The (N_{O} + N_{O}) complex in monoclinic hafnium oxide (P21/c, #14) (3-fold Hf-coordinated O site (mean distance 2.08 Å) and 3-fold Hf-coordinated O site (mean distance 2.08 Å), total magnetic moment 1 μB for q = +1 and 0 μB for q = 0) was studied in DFT-HSE06 (remark: it has rearranged away from the named sites; one charge is never the lowest (negative U); the host also self-traps holes; such barriers missed their lab check, and real ones can be far lower), where its activation barrier for capture of a hole at charge 0, Marcus model equals 0.46 eV. Within DD-r²SCAN, the (Cr_{i} + Au_{Si}) complex in silicon-I (spin-polarized, total moment 2 μB at charge state +1 and 3 μB at charge state 0) (remark: may be a broken-symmetry spin state; such barriers missed their lab check, and real ones can be far lower) is found to have a Marcus electron-capture barrier, q = +1 of 2.28 eV, a height of the crossing point above the initial-state minimum in the configuration coordinate diagram, hole capture at q = 0 of 0.13 eV and an activation barrier for capture of a hole at charge 0, Marcus model of 0.11 eV.